a mean-field microkinetic model on RPBE//rev-vdW-DF2 (worse than guessing on published processes) predicts that thermal ALD of Mo on Mo(110) from MoH2(EtCp)2, then HI, then H2 (doses: 10 Pa for 2 s then 100 Pa for 10 s then 100 Pa for 10 s, with 5 s purges) (remark: this model missed its lab check; the precursor already loosens a ligand as it lands; the model has no sink for the precursor's carbon, so any that stays limits growth; self-limited growth, with solid Mo2C favoured; growth that counts as self-limited may still rise with the dose) has a net per-cycle Mo growth at 200 °C of 0.88 atoms/nm².